First-principles data

compound  space group  system  theory  remark  result
rhombohedral NiCo3AgNb  R3m  +1.5% equibiaxial strain in (0001)  HSE06  doubtful: the cells may be in different spin or electronic states, so their differences needn't come from the stated change  total magnetic moment per atom 0.83 μB/atom
Ti3Ir2CuGaAl2  Amm2  -  PBEsol  -  bulk modulus 178 GPa